Simulation summary

r2SCAN+rVV10 predicts that Rh substituting for Ti in geikielite (MgTiO3) (R-3) (1 in 8) has a net spin moment of the cell of 1 μB and a largest spin moment on one atom of 0.537 μB.

r²SCAN gives Ag_Mg in MgHgSi2P4 (I-4) (1 out of 8) a substitution energy of 2.27 eV.

HSE06 gives neutral Vac_V in V2MoCr (P4/mmm) (32-site supercell) a density of states within about 0.4 eV of the Fermi level of 0.652 states/eV per atom.

PBEsol predicts that a neutral Ca vacancy (site 2 of 3) in Ca5AuZn4 (P4/mmm) (40-atom cell, from the pure elements) (remark: doubtful) has a formation energy of 1.60 eV.

HSE06 gives N_O (site 1 of 3) in tungsten(VI) oxide (WO3) (Pbcm) (1 out of 24) a substitution energy of 4.95 eV.

HSE12s predicts that neutral Ge_Ni (site 1 of 3) in Y2Ni4Ge3Si (P-4m2) (30-site supercell) has a density of states within about 0.4 eV of the Fermi level of 0.317 states/eV per atom.

r²SCAN gives the (100) facet of MoIr8 (I4/mmm) (4.1 Å thick layer) a mean distance to the nearest neighbour of 2.548 Å, a distance between the film's outermost nuclei of 2.504 Å and a shortest distance between two atoms of 2.463 Å.

r²SCAN gives the (001) facet of SrCo4Ge6 (I-42m) (12.8 Å thick layer) a mean distance to the nearest neighbour of 2.375 Å, a distance between the film's outermost nuclei of 12.26 Å and a shortest distance between two atoms of 2.249 Å.

r²SCAN gives Au_Ag (next to 3 Ga and 6 Sc) in ScAgGa (P31m) (1 out of 9) a substitution energy of -1.23 eV.

r2SCAN+D3(BJ) gives neutral V_Ti (site 2 of 3) in rubidium hexatitanate (Rb2Ti6O13) (C2/m) (42-site supercell) a net spin moment of the cell of 4 μB and a largest spin moment on one atom of 1.382 μB.

r²SCAN gives the (110) facet of MgRhCuSn (F-43m) (4.4 Å thick layer) a mean distance to the nearest neighbour of 2.617 Å, a distance between the film's outermost nuclei of 2.783 Å and a shortest distance between two atoms of 2.598 Å.

r²SCAN gives In substituting for Li in ferroelectric LiNbO3 (R3c) (1 in 8) a substitution energy of 4.35 eV.